K₂PdF₆ (potassium hexafluoropalladate(IV)) (Fm-3m) was studied in GGA-PBEsol, where its frequency of the highest optical mode at Γ in the computed cell equals 599.9 cm^-1.
Within GGA-PBE, the (100) surface of BaSrZr2O6 (I-42m) (8.8 Å film) is found to have an electron affinity (EA) of 2.15 eV.